First-principles data

1. SnGe3I8 in R-3m: r²SCAN+rVV10 average partial charge on tin by Bader partitioning 0.95 e, average partial charge on germanium by Bader partitioning 0.75 e, average partial charge on iodine by Bader partitioning -0.40 e